Calculated properties

3C-SiC (space group F-43m), N on C's site next to a vacancy of Si, 3C polytype, charge -1, spin 1, about C3v symmetry, nucleus: Si with 4 C at 1.88 to 1.89 Å, 4.66 Å from the atom with the most spin, mean of 6 alike
functional: PBEsol on HSE06 geometries
remark: the isotropic part lacks core polarization
isotropic ²⁹Si hyperfine coupling a: -1.92 MHz
axial ²⁹Si hyperfine coupling b (A∥ = a + 2b): -0.47 MHz